Calculated properties

## gas-phase oxidative addition Ir(hfac)(CO)2 + CH4 → IrH(hfac)(CH3)(CO)2, hfac = 1,1,1,5,5,5-hexafluoropentane-2,4-dionate, hfac: hexafluoroacetylacetonate
ωB97X-D3(BJ) results
Hirshfeld charge of Ir in the first reactant: 0.10 e
internuclear distance of the reacting C–H bond in the second reactant: 1.10 Å
second-reactant Mayer bond order for the C–H bond that undergoes reaction: 1.00
Hirshfeld atomic charge q(C) in the second reactant: -0.17 e

## Br/Ge(111) at a coverage of one Br on every top-layer Ge atom, etch step (*Ge)3GeBr + HF(g) → (*Ge)2GeBrF + *GeH (HF breaking the Ge-Ge back bond), cell area 1.25 nm²
rev-vdW-DF2//r2SCAN+rVV10 results
remark: r2SCAN+rVV10 missed its lab check on barriers; a higher saddle may lie on the way; other bonds change too
activation barrier relative to the adsorbed reactants: 2.50 eV
relative TS energy (separated reactants = 0): 2.33 eV
overall barrier height (largest energy of any state relative to any preceding state): 2.50 eV

## lateral Hf transport along the coincidence interface of the (111) face of Cu with the Si-terminated (111) face of 3C-SiC, lattices matched 13:9 by surface cells, in-plane rotation 13.9°, SiC lattice strained to fit by -1.4% and -1.4%
r2SCAN results
remark: this method missed its lab check; an idealized interface
total activation energy for diffusion along [-101]: 2.01 eV
total activation energy for diffusion along [1-21]: 2.01 eV
activation energy difference relative to bulk diffusion, along the easiest direction: 0.36 eV
activation energy of the triple product sδD_gb minus that of bulk diffusion (easiest direction): -0.57 eV

## Ru (elemental ruthenium) (P6_3/mmc, hexagonal), Al_Ru-B_i pair, 96-site supercell, pair separation 2.10 Å, 2 common host neighbors, B coordinated by 5 Ru
r2SCAN results
d_min(B-Ru): 2.01 Å

## inverse spinel dizinc stannate (P4_122, tetragonal), W_Sn
HSE06 results
remark: spin-orbit coupling matters here, and is left out; less sure for a partly filled d or f shell; the host's gap may be too narrow
charge-state transition level (+/2+) referenced to the VBM: 2.67 eV
charge-state transition level (+/2+) under the CBM: 0.64 eV

## a single Au adatom at an A step (with a square microfacet) of Os(0001)
transition-state theory on PBEsol with r2SCAN+rVV10's prefactor results
remark: the same calculation in r2SCAN+rVV10 missed its lab check on barriers
hop frequency per pathway for crossing the descending step at 25 °C: 4.6e+09 s⁻¹
hop frequency per pathway for crossing the descending step at 100 °C: 1.4e+10 s⁻¹
hop frequency per pathway for crossing the descending step at 250 °C: 4.9e+10 s⁻¹

## AlN (aluminium nitride), Y_Al–Sc_Al, charge state -1, total spin 1/2, approximate point group C1
DD-PBE0 on HSE06 geometries results
net unpaired spin on all aluminum atoms combined: 0.20 electrons
net unpaired spin on all nitrogen atoms combined: 0.24 electrons
net unpaired spin on all scandium atoms combined: 0.34 electrons
net unpaired spin on all yttrium atoms combined: 0.21 electrons

## Pd-site Na in amorphous Pd80Si20, avg. over sites
RPBE on r2SCAN geometries results
remark: not checked against measurements; a learned potential made the glass; only 1 site gave a value; sites were chosen for an easy hop of the host's atom
binding energy to a neighboring Pd vacancy (positive = attractive): 0.56 eV

## amorphous SiO2 with 4.1 OH per nm², band of the symmetric C-H stretch of CH3 bonded to Si (2 modes per cell) at the reacting site after the step O-H* + SiMe3(OEt) → O-SiMe2(OEt)* + CH4, 1.5 nm² cell
rev-vdW-DF2 results
remark: such values missed their lab check in r2SCAN+rVV10; one small patch, and a learned potential made the glass; the product may have lower forms
intensity-weighted centroid of the harmonic frequencies: 2946 cm⁻¹

## gas-phase ion-pair formation e⁻ + Rh(CO)(NH3) → Rh(NH3)⁻ (as loosely held pieces) + CO⁺ + e⁻
CCSD(T)//ωB97X-D3(BJ) results
remark: not checked against measurements
thermodynamic energy threshold E_thr at 0 K: 16.22 eV

## monoclinic HfO2 (P21/c), Si on Hf's site next to a vacancy of Hf, charge -3, C1 symmetry, local vibrational mode: the 2nd highest of 3, mainly a stretch of O-Si
r2SCAN results
remark: its lab check passed, but had no case like this
harmonic vibrational frequency shift on substituting ³⁰Si for the defect's ²⁸Si: -6.9 cm⁻¹
Δω_harm (¹⁶O → ¹⁸O at an O site 1.59 Å from the defect Si): -34.4 cm⁻¹

## bare monoclinic ZrO2(-111), surface Zr atom (bonded to 6 O, and to O of the adsorbate; 1.3 Å below the adsorbate-free surface's top heavy atom) beside intact adsorbed CF3COOH, coverage 0.75 per nm²
r2SCAN ΔSCF on r2SCAN+rVV10 geometries results
remark: its lab check passed, but had no case like this; at best metastable, as a reacted form is lower; a bond of the surface opens; less sure for a transition metal in a compound
Zr 3d5/2 chemical shift referenced to the substrate's own Zr 3d5/2 line: 0.15 eV
Zr 3d5/2 XPS shift due to initial-state effects, measured from the substrate's own peak: 0.00 eV
relaxation contribution to the Zr 3d5/2 chemical shift with respect to the substrate peak: 0.15 eV

## Ni3Al (trinickel aluminide) (Pm-3m, cubic), I_i, I_Al plus the kicked-out Al atom, p_HI = p_H2 = 1 bar, competing compounds not considered
r2SCAN+rVV10 on rescaled r2SCAN geometries results
remark: not checked against measurements; run without spin, though r2SCAN would give the crystal moments; the lowest interstitial has a host atom off its site, which may take a high barrier to reach; in the undisturbed crystal it would dissolve less, bind to vacancies much more strongly and perhaps move faster; the small cell strains the interstitial, raising its energy
base-10 logarithm of the solid solubility of iodine at 100 °C in atoms per matrix atom: -91.6
base-10 logarithm of the solid solubility of iodine at 400 °C in atoms per matrix atom: -52.5
base-10 logarithm of the solid solubility of iodine at 800 °C in atoms per matrix atom: -34.3

## NbOI2-type ZrOI2 monolayer, nonpolar reference, at the polar phase's lattice
r2SCAN results
remark: not checked against measurements; it has no polar well
relative energy vs. the polar state: 0.0 meV per 8-atom cell

## volume diffusion of N in fcc Au
r2SCAN results
remark: this method missed its lab check
Arrhenius activation energy for diffusion, including any point-defect formation term: 0.72 eV

## Hf (P63/mmc), Mn migration by the interstitial mechanism
PBEsol on r2SCAN geometries results
remark: not checked against measurements
solution energy at the highest saddle point, relative to bulk Mn: 1.95 eV

## gallium zinc oxide (amorphous, 1 Ga per 1 Zn), Ga atom (bonded to 4 O; 3.49 Å from the defect) at an O vacancy holding one H (charge -1; as H on metal; the missing O was bonded to 2 Ga and 1 Zn; nearest metals Ga at 1.9 Å, Zn at 2.1 Å, Ga at 2.6 Å, Zn at 3.0 Å and Zn at 3.1 Å)
r2SCAN results
remark: not checked against measurements; a learned potential made the glass; metals trap two of the electrons; without the cell's charged background, about 0.2 eV higher per unit of positive charge; with the core hole its sign may differ
initial-state Ga 1s core-level binding energy shift relative to the Ga average in the defect-free film: 0.12 eV
Ga 1s binding energy shift in the initial-state approximation, relative to the same atom without the defect: -0.11 eV

## Nb cluster of 4 atoms on the hydroxylated α-Al2O3(0001) surface, with 15.3 bridging OH per nm², non-reacted adsorption configuration
HSE06+D3(BJ)//r2SCAN+rVV10 results
remark: the same calculation in r2SCAN+rVV10 missed its lab check; may include a change of the surface itself; rests on an intact structure that is metastable against reacting with the surface
energy of the heaped or upright form relative to the flat-lying form: 0.03 eV

## freestanding ZrO2 membrane with (101) faces and 6 cation layers, derived from the tetragonal P42/nmc polymorph, bare, 1 Ta_Zr + 1 N_O per 45 Å² cell in the top cation layer, hkl on a = 3.6, b = 3.6, c = 5.2 Å
r2SCAN+rVV10 results
remark: not checked against measurements
average effective coordination number of Ta: 4.2
⟨d_bond⟩ of Ta: 1.938 Å
average q_Bader(Ta): 2.80 e
⟨CN⟩(N–cation): 4
⟨d_bond⟩ of N: 2.170 Å
average q_Bader(N): -1.63 e

## amorphous In-Zn oxide (In:Zn = 2:1), O atom (bonded to 3 In; 2.82 Å from the defect) at an O vacancy holding two H (charge +2; as one H on metal and a hydroxyl; the missing O was bonded to 2 In and 2 Zn; nearest metals Zn at 2.2 Å, In at 2.2 Å, Zn at 2.3 Å, In at 2.6 Å and In at 2.9 Å)
HSE06 on r2SCAN geometries results
remark: such values missed their lab check; a learned potential made the glass; includes a lasting rearrangement of the glass
¹⁷O C_Q: 5.82 MHz

## cubic yttrium sesquioxide, V_O–N_O, charge 0, spin 1/2, about C1 symmetry, nucleus: O with 4 Y at 2.18 to 2.35 Å, 6.21 Å from the atom with the most spin
HSE06 results
local p-channel spin population (PAW-sphere projection): 0.006 electrons

## splitting of surface-bound Ta(CH3)3Cl2 into adsorbed Ta(CH3)3Cl and one chlorine adatom on the silicon-terminated (10-12) face of TaSi2 precovered with 6.5 iodine atoms per square nanometer, supercell area of 1.53 nm²
harmonic transition-state theory on rev-vdW-DF2 results
remark: this method missed its lab check on clean surfaces' barriers; the surface itself rearranges; an adsorbed state may be short-lived; the saddle has no imaginary mode on a rigid slab; the layer rearranges into a higher form than its reference, and a lower one may exist; the search may have missed a lower arrangement of the layer; the saddle is mainly another motion than the bond's breaking; may be too fast, as any rise to the separated fragments isn't counted
log10 of the forward rate coefficient in s⁻¹ at 200 °C: -8.8
log10 of the forward rate coefficient in s⁻¹ at 300 °C: -5.5
log10 of the forward rate coefficient in s⁻¹ at 400 °C: -3.3

## hydroxylated wurtzite ZnO(0001) with a bridging OH density of 5.6 × 10¹⁴ cm⁻², O atom (in C2H3O2; bonded to C, and to Zn of the surface; one of 2 alike) of the adsorbed product of the step OH* + AcOH → OAc* + H2O, at a coverage of 0.92/nm²
r2SCAN+rVV10 results
remark: the slab has an unscreened polarization field; the product may have lower forms
bond distance R(O–C): 1.26 Å
length of the O-Zn bond to the substrate: 1.98 Å
z coordinate relative to the highest non-hydrogen atom of the slab without adsorbate: 0.6 Å

## Sb substituting for Si at the coincidence interface of tetragonal MoSi2(110) with O-terminated α-quartz SiO2(0001), substituting on the most compressed Si site, one solute atom per 1.59 nm², matched at 9:7 surface cells, rotated by 19°, SiO2 strained by 4.4% and 4%
r2SCAN results
remark: not checked against measurements; an idealized interface, with no sites tried inside the SiO2; the partner has distorted
segregation energy E_seg (zero: solute substituting in bulk MoSi2, negative: bound): 0.07 eV